alpha-Al2O3 (space group R-3c), F on O's site next to F on O's site, charge -2, atom: F with 3 Al at 1.78 to 2.16 Å, 1 F at 2.13 Å and 1 O at 2.27 Å, part of the defect; r2SCAN (remark: the vacancy's electrons may be shared out unevenly); ground-state partial charge on fluorine from Bader analysis -0.94 e
hydroxylated monoclinic HfO2(-111), with 2.3 terminal OH and 2.3 bridging OH per nm², F atom (bonded to 2 Hf of the surface) of reacted ClF3 (split into ClF2 (on Hf) and F (on Hf)), coverage 0.76 per nm²; r2SCAN on r2SCAN+rVV10 geometries (remark: other products may be lower); initial-state Bader charge of F (no core hole) -0.76 e; atoms-in-molecules (AIM) charge on F with the core vacancy present and its charge counted -0.02 e; adsorbate Bader electron gain in the core-hole state (overstates charge transfer) 0.23
amorphous SiO2 with 4.1 OH per nm², F atom (bonded to Si) of intact adsorbed SiF2, coverage 0.69 per nm²; r2SCAN on r2SCAN+rVV10 geometries (remark: one small patch, and a learned potential made the glass; the surface is metastable, as it has a lower form; at best metastable, as a reacted form is lower); initial-state Bader charge of F (no core hole) -0.87 e; atoms-in-molecules (AIM) charge on F with the core vacancy present and its charge counted -0.04 e; adsorbate Bader electron gain in the core-hole state (overstates charge transfer) 0.09